DFT results

rev-vdW-DF2 predicts that an adlayer of NO on N-terminated ε-TaN(10-11) (1.12 nm² cell) (remark: not checked against measurements; the surface itself rearranges) has a mean adsorption energy (per adsorbate, negative for favorable adsorption) at a surface density of 5.4 nm⁻² of -3.44 eV.
rev-vdW-DF2 gives the dissociation of adsorbed CH2CN into adsorbed CHCN and H on W(110) a length of the breaking C-H bond in the transition state of 1.43 Å, a transition-state imaginary-mode wavenumber with immobile slab atoms, sign dropped of 1012 cm^-1, a net Bader charge of the adsorbate at the transition state of -1.83 e and a ZPE correction to the forward barrier of -0.16 eV.